Calculated properties

* hexagonal NiMoGe (P-6m2, no. 187): SevenNet-0 (machine-learned potential) bulk modulus B 225 GPa
* monoclinic Ge3S5Se (Cm, no. 8): rVV10 bulk modulus B 40 GPa
* V3W2 (R-3m): DFT-HSE06 bulk modulus B 252 GPa
* La2PdCu (Amm2): MACE-MPA-0 (machine-learned potential) bulk modulus B 45 GPa
* rhombohedral PtBa2Si (R3m, no. 160): DFT-PBEsol bulk modulus B 17 GPa
* monoclinic NbTaSc2O8 (P2, no. 3): DFT-HSE06 bulk modulus B 190 GPa
* Nb2VMn3 (P4/mmm): MACE-MPA-0 (machine-learned potential) bulk modulus B 233 GPa
* monoclinic Bi2Ti4SbAs5 (Pm, no. 6): PET-MAD-S 1.6 (machine-learned potential) bulk modulus B 96 GPa
* trigonal Zn2SeTe (P3m1, no. 156): Stillinger-Weber (force field) bulk modulus B 72 GPa
* A15 RhNb3: DFT-r2SCAN bulk modulus B 215 GPa
* tetragonal Zn2CdMgS4 (I-4, no. 82): PET-OMat-S (machine-learned potential) bulk modulus B 61 GPa
* rhombohedral CsB2NbO6 (R-3m, no. 166): DFT-PBEsol bulk modulus B 60 GPa
* cubic TiHf3N (Pm-3m, no. 221): SevenNet-0 (machine-learned potential) bulk modulus B 174 GPa
* monoclinic Ga2CuLiSe3S (Cm, no. 8): PET-OMat-S (machine-learned potential) bulk modulus B 51 GPa
* rhombohedral Zn3HgS3Se (R3m, no. 160): DFT-PBEsol bulk modulus B 70 GPa
* orthorhombic CuIrHf (Cmcm, no. 63): DFT-PBEsol bulk modulus B 201 GPa